Calculated properties

[optB88-vdW//rev-vdW-DF2] an adlayer of Al(CH3) on Ir(211), 1.09 nm² cell (remark: not checked against measurements): mean formation energy per adsorbate (0.9 per nm², against Al(s), CH4(g) and H2(g)) = -2.35 eV, mean formation energy per adsorbate (2.7 per nm², against Al(s), CH4(g) and H2(g)) = -2.37 eV, mean formation energy per adsorbate (3.7 per nm², against Al(s), CH4(g) and H2(g)) = -2.28 eV, mean formation energy per adsorbate (5.5 per nm², against Al(s), CH4(g) and H2(g)) = -2.04 eV, mean formation energy per adsorbate (6.4 per nm², against Al(s), CH4(g) and H2(g)) = -1.97 eV, mean formation energy per adsorbate (8.2 per nm², against Al(s), CH4(g) and H2(g)) = -1.85 eV
[r2SCAN+rVV10//rev-vdW-DF2] Si-terminated C49-TiSi₂(021) (lattice parameters a < c < b) covered with atomic carbon, 1.36 nm² surface supercell (remark: not checked against measurements; the surface itself rearranges): mean formation energy per adsorbate (9.6 per nm², against CH4(g) and H2(g)) = 2.08 eV, mean formation energy per adsorbate (11.1 per nm², against CH4(g) and H2(g)) = 2.15 eV
[rev-vdW-DF2] NH on Co(0001), 0.85 nm² surface supercell (remark: not checked against measurements): mean formation energy per adsorbate (15.3 per nm², against NH3(g) and H2(g)) = 0.26 eV, mean formation energy per adsorbate (16.5 per nm², against NH3(g) and H2(g)) = 0.41 eV, mean formation energy per adsorbate (18.8 per nm², against NH3(g) and H2(g)) = 0.66 eV
[optB88-vdW//rev-vdW-DF2] layer of Br adatoms on the Al-terminated (110) surface of Al₃Ti, 1.4 nm² surface supercell (remark: not checked against measurements; the surface itself rearranges; may be far too high, as forms that rebuild the surface were set aside): mean formation energy per adsorbate (8.6 per nm², against Br2(g)) = -1.83 eV, mean formation energy per adsorbate (10.0 per nm², against Br2(g)) = -1.69 eV